First-principles data

We ran r2SCAN meta-GGA on TaW2AlC2 (space group P63/mmc) and found that its DOS within ~0.4 eV of EF is 0.490 states/eV per atom.
We ran r2SCAN meta-GGA on L12 Ni3Sn (+2.4% [001] uniaxial strain) (remark: doubtful: the average over energy may be far from the value at the Fermi level itself, and can even change the other way) and found that its DOS within ~0.2 eV of EF is 0.670 states/eV per atom.